First-principles data

compound; symmetry; system; method; remark; result; measured
HfSn4Se10; P-3m1; +1.5% biaxial strain in the (0001) plane, other dimensions held; HSE06@PBE; -; computed direct band gap 1.623 eV; -
Na₂H₄InO₄F; P4/nmm, no. 129; -; GAM; -; average volume per atom 13 A^3/atom; -
GaCoF₆ (gallium cobalt fluoride); R3̄, no. 148; -; rMS-RPBEl; doubtful: it includes the strain energy of another functional's geometry; heat of formation -2.0 eV atom⁻¹; -
Fe2CoAl2Ga2; Fmmm; -4.5% biaxial strain in the (001) plane, other dimensions held; PBEsol; -; "DOS within ~0.2 eV of EF 0.459 states/eV per atom; energy relative to the unstrained structure 81.88 meV/atom; average in-plane stress (σxx + σyy)/2 (tensile > 0) -24.98 GPa"; -
Co2PtCu; P4mm; -; LDA; without LO-TO splitting; ω_max(Γ) 288 1/cm; -
Zr3CrAl3Si2; P-62m; -; r2SCAN; -; bulk modulus B 129 GPa; -
Mo₄WAl intermetallic; C2/m, no. 12; +2% biaxial strain in the (001) plane; HSEsol+SOC; -; DOS within ~0.2 eV of EF 0.420 states/eV per atom; -
CaSb (calcium antimonide); P6₃/mmc, no. 194; +4.5% biaxial strain in the (0001) plane; PET-OMat-S (machine-learned potential); -; "energy relative to the unstrained structure 21.75 meV/atom; average in-plane stress (σxx + σyy)/2 (tensile > 0) 1.512 GPa"; -
TiTcPdAl intermetallic; F4̄3m, no. 216; -; MS2; -; heat of formation -0.7 eV atom⁻¹; -
TaTi2O6; P-31m; P-31m order with 33% unlike pairs; MGGAC; -; net magnetic moment μ 0.1 μB/atom; -
Fe7Pb; I4/mmm; -; SCAN+rVV10; -; "DOS within ~0.2 eV of EF 0.541 states/eV per atom; degree of spin polarisation around EF -30.93 %; maximum site-projected spin moment 2.654 Bohr magnetons"; -
Sr4Zr3TiO12; P4/mmm; at 2 GPa; PBEsol; -; average volume per atom 13 A^3/atom; -
NbMnRuGa intermetallic; F4̄3m, no. 216; -4.5% biaxial strain in the (001) plane, other dimensions held; TM; -; "DOS within ~0.2 eV of EF 0.790 states/eV per atom; average band velocity magnitude at EF 2.361 10⁵ m/s; degree of spin polarisation around EF -80.48 %; maximum site-projected spin moment 0.864 Bohr magnetons"; -
Ba₂IrCuAl₄ intermetallic; Amm2, no. 38; +2.4% biaxial strain in the (100) plane; LDA; -; DOS within ~0.2 eV of EF 0.585 states/eV per atom; -
InAlPAs; P3m1; -; SCAN; -; conduction-band effective mass 0.11 m_0; -
ZrNb₂CrC₄ (zirconium niobium chromium carbide); R3m, no. 160; -; r2SCAN; -; "lattice constant a 3.188 angstrom; lattice parameter c 30.39 angstrom; ρ 7.023 g/cc; mean distance to the closest neighbouring atom 2.208 angstrom"; -
Nb₂FeNi₉ intermetallic; P4/mmm, no. 123; -; MACE-MPA-0 (machine-learned potential); -; "elastic constant C44 105.9 GPa; Poisson's ratio (Hill) 0.316; longitudinal wave speed cL in a polycrystal 6.070 km s⁻¹; polycrystalline shear wave velocity 3.152 km s⁻¹; Debye temperature derived from elastic moduli 456.9 K"; -
Fe₂Pt intermetallic; P3̄m1, no. 164; at 10 GPa; PBEsol; -; "lattice constant a 4.116 angstrom; lattice parameter c 5.058 angstrom; ρ 13.73 g/cc; mean distance to the closest neighbouring atom 2.483 angstrom; smallest first-neighbour distance of iron 2.474 angstrom; maximum distance from Fe to its first-shell neighbors 2.967 angstrom"; -
Mo2Ga2C; P63/mmc; -1.6% uniaxial strain along [0001]; LDA; -; DOS within ~0.2 eV of EF 0.430 states/eV per atom; -
ZnO (zinc oxide); P3m1, no. 156; +1.2% biaxial strain in the (0001) plane; PBEsol; -; "strong-absorption onset (α = 10 μm⁻¹) 2.566 eV; optical reflectivity at a wavelength of 589 nm 14.06 %; n(589 nm) 2.111; k (589 nm) 0.384; n(193 nm) 2.069; k (193 nm) 0.671"; unstrained ZnO (P63mc): refractive index = 1.99 (at 589 nm)
tetragonal SrZrO3; I4/mcm; -; LDA; -; conduction-band effective mass 0.69 m_0; -
InBiS₂ (indium bismuth sulfide); C2/m, no. 12; -; r2SCAN; -; average volume per atom 26 A^3/atom; -
Ti₂Ta₂Ru₂Co₃Ni₃; Cm, no. 8; -; MACE-MPA-0 (machine-learned potential); doubtful: the cells may differ in a second way, such as a distortion that only some of them made, so their differences needn't come from the stated change; total energy with respect to the R3m-ordered phase 5.342 meV/atom; -
MgCo₂F₆ (magnesium cobalt fluoride); P3̄1m, no. 162; -; mTASK; -; net magnetic moment μ 0.7 μB/atom; -